First-principles data

Task: estimate the r²SCAN-D4/SMD//B3LYP-D4 result for H2F3⁻-induced Si–Si cleavage of Si(SiH3)F2-SiH3 in water (cluster model for Si) (associative pathway, 3 additional explicit waters, etchant concentration 1 mol/L) (remark: this method missed its lab check; the change with temperature is unreliable; rough, as its top isn't a saddle).
Answer: log10 of the per-bond transition state theory rate in s⁻¹ at 80 °C in 1 M etchant 2.7